Calculations on tetragonal Sc3Os2Al in P4/mmm with DFT (r2SCAN) yield an absorption cross section per unit volume of a small sphere in water from 400 to 700 nm of 10 μm²/μm³ and an absorption cross section per unit volume of a small sphere in water from 700 to 1350 nm of 8.4 μm²/μm³.
Calculations on cubic Sc3Al in Pm-3m with DFT (r2SCAN) yield an absorption cross section per unit volume of a small sphere in water from 400 to 700 nm of 24 μm²/μm³ and an absorption cross section per unit volume of a small sphere in water from 700 to 1350 nm of 4.7 μm²/μm³.
With DFT (r2SCAN), we obtain for cubic KYB12 in Fm-3m an absorption cross section per unit volume of a small sphere in water from 400 to 700 nm of 5.2 μm²/μm³ and an absorption cross section per unit volume of a small sphere in water from 700 to 1350 nm of 0.25 μm²/μm³.
With DFT (r2SCAN), we obtain for tetragonal Rh2PdSn2 in P4/mbm an absorption cross section per unit volume of a small sphere in water from 400 to 700 nm of 20 μm²/μm³ and an absorption cross section per unit volume of a small sphere in water from 700 to 1350 nm of 8.0 μm²/μm³.
With DFT (r2SCAN), we obtain for tetragonal HfNi2Cu in I4/mmm an absorption cross section per unit volume of a small sphere in water from 400 to 700 nm of 12 μm²/μm³ and an absorption cross section per unit volume of a small sphere in water from 700 to 1350 nm of 3.9 μm²/μm³.
With DFT (r2SCAN), we obtain for CaPtIn6 in P4/mmm an absorption cross section per unit volume of a small sphere in water from 400 to 700 nm of 11 μm²/μm³ and an absorption cross section per unit volume of a small sphere in water from 700 to 1350 nm of 5.1 μm²/μm³.
With DFT (r2SCAN), we obtain for tetragonal Pd2Al3 in I4/mmm an absorption cross section per unit volume of a small sphere in water from 400 to 700 nm of 15 μm²/μm³ and an absorption cross section per unit volume of a small sphere in water from 700 to 1350 nm of 6.8 μm²/μm³.
Calculations on orthorhombic YAuTe2 in Amm2 with r2SCAN+rVV10 yield an absorption cross section per unit volume of a small sphere in water from 400 to 700 nm of 19 μm²/μm³ and an absorption cross section per unit volume of a small sphere in water from 700 to 1350 nm of 7.0 μm²/μm³.
Calculations on orthorhombic Th3AuC in Cmcm with DFT (r2SCAN) yield an absorption cross section per unit volume of a small sphere in water from 400 to 700 nm of 18 μm²/μm³ and an absorption cross section per unit volume of a small sphere in water from 700 to 1350 nm of 4.0 μm²/μm³.
Calculations on monoclinic ScHf3C4 in P2/c with DFT (r2SCAN) yield an absorption cross section per unit volume of a small sphere in water from 400 to 700 nm of 24 μm²/μm³ and an absorption cross section per unit volume of a small sphere in water from 700 to 1350 nm of 7.7 μm²/μm³.
With DFT (r2SCAN), we obtain for trigonal MoMnInC in P-3m1 an absorption cross section per unit volume of a small sphere in water from 400 to 700 nm of 11 μm²/μm³ and an absorption cross section per unit volume of a small sphere in water from 700 to 1350 nm of 3.7 μm²/μm³.
With DFT (r2SCAN), we obtain for hexagonal CaRh6As4 in P-6m2 an absorption cross section per unit volume of a small sphere in water from 400 to 700 nm of 13 μm²/μm³ and an absorption cross section per unit volume of a small sphere in water from 700 to 1350 nm of 4.9 μm²/μm³.
With DFT (r2SCAN), we obtain for orthorhombic Hf3Zr2Al in Cmmm an absorption cross section per unit volume of a small sphere in water from 400 to 700 nm of 15 μm²/μm³ and an absorption cross section per unit volume of a small sphere in water from 700 to 1350 nm of 4.2 μm²/μm³.
Calculations on rhombohedral Ba8PdAu4 in R-3m with DFT (r2SCAN) yield an absorption cross section per unit volume of a small sphere in water from 400 to 700 nm of 53 μm²/μm³ and an absorption cross section per unit volume of a small sphere in water from 700 to 1350 nm of 8.1 μm²/μm³.
Calculations on tetragonal SrPtGe in I4_1md with DFT (r2SCAN) yield an absorption cross section per unit volume of a small sphere in water from 400 to 700 nm of 19 μm²/μm³ and an absorption cross section per unit volume of a small sphere in water from 700 to 1350 nm of 8.1 μm²/μm³.
With DFT (r2SCAN), we obtain for monoclinic Cu2AuGa2 in C2/m an absorption cross section per unit volume of a small sphere in water from 400 to 700 nm of 15 μm²/μm³ and an absorption cross section per unit volume of a small sphere in water from 700 to 1350 nm of 2.9 μm²/μm³.